Cu2ZnSiSe2Te2 (Fmm2), -2% uniaxial strain along [001] by PET-OMAD-S (machine-learned potential) => minimum optical phonon frequency ω_min at the Γ point (imaginary modes negative) 51.14 1/cm
Cd2MgZn3O6 (P1) by DFT-PBEsol => minimum optical phonon frequency ω_min at the Γ point (imaginary modes negative) 65.23 1/cm